DFT results

When the Mo/o-Hf0.5Zr0.5O2/Mo stack in short circuit ((001)-oriented Pca2_1 film, (110)-oriented metal) (t = 8 cation layers, ordered alloy, bcc Mo strained to film, monodomain, abrupt interfaces, P = 0 for cubic fluorite, +1/2 O per outermost cation at top interface, P down (away from top)) is calculated with PBEsol with a finer k-mesh on r2SCAN+rVV10 geometries (remark: not checked against measurements; includes any change in the interface's reconstruction), the energy of the oxidized interface relative to the stoichiometric one (uncorrected, referenced to O2 at 0 K) is -4.00 eV per O added. When *Rh(CH2CHCH2)2 + *O → *Rh(CH2CHCH2)(CH2CHCH) + *OH on Rh(211) is calculated with harmonic transition-state theory on r2SCAN+rVV10//rev-vdW-DF2 (remark: the same calculation in rev-vdW-DF2 missed its lab check on barriers; the slab's lower magnetic state isn't used), the log10(k_f/s⁻¹) at 200 °C, per site at unit coverages is -0.5, the log10(k_f/s⁻¹) at 300 °C, per site at unit coverages is 2.0, the log10(k_f/s⁻¹) at 400 °C, per site at unit coverages is 3.8 and the log10 of the backward rate constant in site⁻¹ s⁻¹ at 300 °C and unit coverages is -2.6. When an O_i center in rutile SnO2 (charge +1, spin 1/2, about C1 symmetry, nucleus: O with 3 Sn at 2.05 to 2.11 Å, 2.63 Å from the atom with the most spin) is calculated with r2SCAN on HSE06 geometries, the nuclear quadrupole coupling constant of ¹⁷O is 6.52 MHz and the spin-up minus spin-down electron count in the atom's Voronoi cell is 0.019 electrons. When the reaction CH3C* → CH3* + C* on Hf/N-terminated HfN(100) is calculated with RPBE//rev-vdW-DF2 (remark: not checked against measurements; the program warned about an electronic state), the reaction energy E_rxn, non-interacting separate adsorbates is -0.34 eV. We ran harmonic transition-state theory on optB88-vdW//rev-vdW-DF2 on the reaction AlH(Me-amd)* → Al(Me-amd)* + H* on Al/Ir-terminated IrAl(110) (Me-amd: N,N'-dimethylacetamidinate) (remark: the same calculation in rev-vdW-DF2 missed its lab check on barriers) and found that its log10 of the backward rate constant in site⁻¹ s⁻¹ at 300 °C and unit coverages is 11.1. We ran r2SCAN with semicore states on an In atom (bonded to 6 O at 2.07 to 2.22 Å) in non-crystalline In–Ga–Zn oxide with [In]:[Ga]:[Zn] = 1:1:2 (melt-quench model no. 6, without defects) (remark: such values missed their lab check, which had only other elements; a learned potential made the glass) and found that its ¹¹⁵In NQCC (C_Q) is 67 MHz. We ran HSE06 on r2SCAN geometries on an In atom (bonded to 6 O; to 7 O without the defect; 2.57 Å from the defect) at an O vacancy (charge +2; the missing O was bonded to 3 In and 1 Ga; nearest metals Ga at 2.1 Å, In at 2.2 Å, In at 2.6 Å, In at 2.6 Å and Ga at 3.3 Å) in amorphous oxide of In and Ga in the atomic ratio 2:1 (remark: such values missed their lab check, which had only other elements; a learned potential made the glass) and found that its ¹¹⁵In NQCC (C_Q) is 281 MHz. We ran r2SCAN meta-GGA on an H atom (neighbours Zn at 1.72 Å (which has 4 O); nearest O at 2.31 and 2.35 Å) with the most spin in its sphere at interstitial H (charge 0; as H on metal; nearest metals Zn at 1.7 Å, Zn at 2.4 Å, In at 2.8 Å, In at 3.1 Å and Zn at 3.2 Å) in amorphous In-Zn oxide (In:Zn = 2:1) (remark: a learned potential made the glass; the structure isn't a minimum in HSE06; this form is never the stable one in HSE06) and found that its l = 0 component of the spin population in the atom's PAW augmentation sphere is 0.247 electrons. We ran ωB97M-V/SMD//B3LYP-D4 on the third transition state in the aqueous cleavage of the Si-O bond of SiF3-OB(OH)2 (a cluster model of borosilicate glass) by acid hydrolysis with H3O⁺ (3 further explicit waters, etchant at 1 mol/L, associative path; at this point: H transfer) and found that its Wiberg bond index of the Si–O bond to the leaving group is 0.42, its IAO partial charge of the central Si is 1.99 e and its IAO atomic charge on the departing O atom is -0.75 e. When layered hexagonal (held flat) AlN with Ca on 16.7% of the cation sites and Ti on 16.7% of the cation sites (stress-free, one quasi-random Al32Ca8Ti8N48 cell) is calculated with HSE06 on r2SCAN+rVV10 geometries (remark: this method missed its lab check), the calculated band-gap energy (counting any defect levels) is 1.52 eV. We ran r2SCAN+rVV10 on Ca/Ge co-substituted wurtzite GaN with cation-site fractions of 25% Ca and 25% Ge (0 GPa, Ga24Ca12Ge12N48 quasirandom supercell, single configuration) and found that its effective CN of N is 3.2 and its average first-shell bond length of N is 1.945 Å. When the reaction C=C + H2O → C(OH)-CH of one molecule with one C=C bond in a-C:H with a hydrogen content of 36 at.% (simulation cell C96H54) (at one 1.34 Å bond picked as typical, with the attacked C bonded to 1 H and 2 C, and the double bond's other C to 3 C at angles of 117° and 126° to the bond, with the molecule beside it, before it reacts) is calculated with r2SCAN+rVV10 (remark: the glass is a bond-switching model), the distance from the attacked C to the double bond's other C is 1.34 Å, the distance of the molecule's oxygen atom from the attacked carbon atom is 3.01 Å, the O(molecule)–H(transferred) distance is 0.97 Å and the distance from the double bond's other C to the transferred H is 3.79 Å.